Computed values

compound, case, functional, remark, shift of the onset of the O K-edge absorption (relative to the same atom without the defect) [eV], shift of the centroid of the O K-edge absorption (relative to the same atom without the defect) [eV]
"In-Ga-Zn oxide (amorphous, 1:1:4 metal atomic ratio)", "O atom (of a hydroxyl; neighbours Zn at 2.01 Å (which has 4 O), Zn at 2.12 Å (4 O), In at 2.14 Å (5 O); H at 1.011 Å; 1.01 Å from the defect) at interstitial H (charge +1; as a hydroxyl; nearest metals Zn at 2.3 Å, Zn at 2.4 Å, Zn at 2.4 Å, In at 2.5 Å and Zn at 2.6 Å)", r2SCAN with half a core hole, such values missed their lab check; a learned potential made the glass; includes a lasting rearrangement of the glass, 1.67, 1.86
low-density amorphous structure of InGaZnO₄ at 5.24 grams per cubic centimetre, "O atom (neighbours Zn at 2.01 Å (which has 4 O), Zn at 2.01 Å (4 O), In at 2.15 Å (6 O), In at 2.24 Å (6 O); 2.38 Å from the defect) at an O vacancy (charge +2; the missing O was bonded to 2 In and 1 Zn; nearest metals In at 2.0 Å, In at 2.1 Å, Zn at 2.3 Å, Ga at 3.1 Å and Zn at 3.2 Å)", LAK with a full core hole on r2SCAN geometries, such values missed their lab check; a learned potential made the glass; includes a lasting rearrangement of the glass, -0.09, -0.25
amorphous InZnO_x (In/Zn = 1/3), "O atom (neighbours Zn at 1.85 Å (which has 4 O), Zn at 1.86 Å (4 O), In at 2.02 Å (6 O); 3.45 Å from the defect) at an O vacancy (charge +2; the missing O was bonded to 4 Zn; nearest metals Zn at 2.4 Å, Zn at 2.5 Å, Zn at 2.6 Å, Zn at 2.6 Å and Zn at 3.3 Å)", r2SCAN with half a core hole, such values missed their lab check; a learned potential made the glass; includes a lasting rearrangement of the glass, -0.59, 0.06
amorphous In-Ga-Zn oxide (In:Ga:Zn = 5:1:3), "O atom (neighbours Zn at 2.05 Å (which has 4 O), In at 2.15 Å (6 O), In at 2.21 Å (5 O), In at 2.27 Å (6 O); 2.4 Å from the defect) at an O vacancy (charge +2; the missing O was bonded to 4 In; nearest metals In at 2.2 Å, In at 2.4 Å, In at 2.4 Å, In at 2.4 Å and Zn at 3.6 Å)", r2SCAN with a full core hole, such values missed their lab check; a learned potential made the glass, 0.13, -0.35